We ran r2SCAN meta-GGA on Ti2AgAl3 (space group R-3m) and found that its T_C is 238 K, its spin-wave stiffness coefficient is 716 meV Å² and its exchange stiffness constant is 5.5 pJ/m.

We ran r2SCAN meta-GGA on K3AgCd2F9 (space group P-3m1) and found that its T_C is 116 K.